First-principles data

1. orthorhombic BeNa₂Br₄ (space group Pnma): r2SCAN+rVV10 field gradient Vzz (Be) -0.042 ×10²¹ V/m², field gradient's asymmetry (Be) 0.25, quadrupole coupling size (Be) 0.054 MHz, highest NQR line (Be) 0.027 MHz
2. monoclinic SnPdP (space group P2₁/c), recoil-free γ-ray resonance absorption by tin-119: DFT (r2SCAN) isomer shift against CaSnO3 or SnO2 (Sn) 2.19 mm/s, quadrupole splitting (Sn) -0.84 mm/s, field gradient Vzz (Sn) 9.79 ×10²¹ V/m², field gradient's asymmetry (Sn) 0.50
3. CrTiVSe4 (space group Cm): DFT (r2SCAN) quadrupole coupling size (Ti) 27.1 MHz, highest NQR line (Ti) 5.67 MHz, field gradient Vzz (V) 0.69 ×10²¹ V/m², field gradient's asymmetry (V) 0.01, quadrupole coupling size (V) 0.870 MHz, highest NQR line (V) 0.186 MHz
4. BiZrSbO6 (space group P-31c): r2SCAN shifted to the HSE06 gap + spin-orbit coupling refractive index at long wavelengths 2.17, electronic permittivity 4.71, refractive index at 589 nm 2.25, birefringence at long wavelengths 0.055, birefringence at 589 nm 0.049, Abbe number 19